Simulation summary

Crystal; Symmetry; Case; Theory; Result
SnGe7Se7Te; Pmm2; -; revTPSS; calculated energy gap between occupied and unoccupied states 0.000 eV
In₃N₂P; No. 146; neutral P vacancy (site 1 of 2), 24-atom cell; SCAN; calculated energy gap between occupied and unoccupied states 0.000 eV
antiperovskite Sr₃SnO; No. 221; Lu-on-Sr substitution, 4.17% Lu; BEEF-vdW; calculated energy gap between occupied and unoccupied states 0.000 eV
Pt₅S₄Se₅Te; No. 156; Al-on-Pt substitution (site 3 of 5), 1 in 15; HSE06+D3(BJ); calculated energy gap between occupied and unoccupied states 0.000 eV
TlSe-type InGaTe2; I4/mcm; Bi substituting for Ga, 1 in 8; SCAN+rVV10; calculated energy gap between occupied and unoccupied states 0.022 eV
europium(II) chloride; No. 62; neutral Cl vacancy (3-fold site), 24-atom cell; HSE06 hybrid DFT; "calculated energy gap between occupied and unoccupied states 1.224 eV; net magnetic moment of the simulation cell (spin only) 57 Bohr magnetons; largest local spin magnetic moment μ_spin 6.976 Bohr magnetons"
In₆P₂As₃Sb; No. 115; Sn-on-Sb substitution, 1 in 4; HSE06 hybrid DFT; "calculated energy gap between occupied and unoccupied states 0.000 eV; largest local spin magnetic moment μ_spin 0.231 Bohr magnetons"
Sb₁₂Se₂Te₂₁; No. 146; middle pair; vdW-DF-C09; calculated energy gap between occupied and unoccupied states 0.000 eV